Calculated properties

Q: What does GGA-PBEsol give for a sheet of calcium hydride bromide (CaHBr)?
A: The hole effective mass m$_h$* harmonically averaged over directions is 2.952 m₀.

Q: What does DFT-LDA give for N$_2$PbSi in P3m1, #156 (ε$_{biax}$ = -1% in the (0001) plane)?
A: The hole effective mass m$_h$* harmonically averaged over directions is 0.400 m₀.

Task: estimate the r²SCAN result for BaHfO$_6$PbZr in Pmmm, #47 (+2% [010] uniaxial strain) (remark: doubtful).
Answer: hole effective mass m$_h$* harmonically averaged over directions 1.563 m₀

Task: estimate the GGA-PBE result for PbSeTeZn in P3m1, #156.
Answer: hole effective mass m$_h$* harmonically averaged over directions 0.495 m₀

Q: What does GLLB-SC give for Ga$_2$O$_4$Pb in Cc, #9 (ε$_{biax}$ = -1.5% in the (001) plane)?
A: The hole effective mass m$_h$* harmonically averaged over directions is 2.164 m₀.

Q: What does GGA-PBE give for C$_6$Si$_5$Sn in P3m1, #156 (+1.5% [11$\bar{2}$0] uniaxial strain)?
A: The hole effective mass m$_h$* harmonically averaged over directions is 0.619 m₀.

Task: estimate the r²SCAN result for HfKLaO$_6$Zr in I$\bar{4}$, #82.
Answer: hole effective mass m$_h$* harmonically averaged over directions 1.331 m₀

Q: What does GGA-PBE give for AlAsInP in Pmm2, #25 (-1% [100] uniaxial strain)?
A: The hole effective mass m$_h$* harmonically averaged over directions is 0.190 m₀.

Q: What does GGA-PBE give for FK$_3$Te in Pm$\bar{3}$m, #221 ((001) in-plane biaxial strain of +2.4%, no out-of-plane cell relaxation)?
A: The hole effective mass m$_h$* harmonically averaged over directions is 0.693 m₀.

Q: What does GGA-PBE give for CaO$_{24}$Sr$_7$Ti$_8$ in Pm$\bar{3}$m, #221 (ε$_{biax}$ = -0.5% in the (111) plane) (remark: doubtful)?
A: The hole effective mass m$_h$* harmonically averaged over directions is 1.164 m₀.

Task: estimate the SCAN result for a sheet of ordered MoS$_{1.5}$Se$_{0.5}$ (isotropic in-plane strain of +1%).
Answer: hole effective mass m$_h$* harmonically averaged over directions 2.404 m₀, strain energy E$_s$ 3.145 meV/atom and mean in-plane stress (σ$_{xx}$ + σ$_{yy}$)/2 (negative in compression) 1.591 N/m

Q: What does GGA-PBEsol give for Ga$_3$InN$_6$Sc$_2$ in Pm, #6 (ε$_{biax}$ = -1% in the (001) plane)?
A: The hole effective mass m$_h$* harmonically averaged over directions is 0.837 m₀, the strain energy E$_s$ is 3.378 meV/atom and the average in-plane stress (tensile positive) is -4.979 GPa.

Q: What does GGA-PBEsol give for yttrium orthotantalate (YTaO$_4$) in P$\bar{4}$m2, #115?
A: The hole effective mass m$_h$* harmonically averaged over directions is 1.338 m₀.

Task: estimate the optB88-vdW result for WMoS2Se2 in P3m1 (+1% biaxial strain in the (0001) plane, other dimensions held).
Answer: hole effective mass m$_h$* harmonically averaged over directions 0.736 m₀

Q: What does DFT-LDA give for a sheet of In3GaTe4?
A: The hole effective mass m$_h$* harmonically averaged over directions is 2.871 m₀.

Task: estimate the r²SCAN result for ScTaO4 in Cmmm (on the lattice of AlTaO4).
Answer: hole effective mass m$_h$* harmonically averaged over directions 1.778 m₀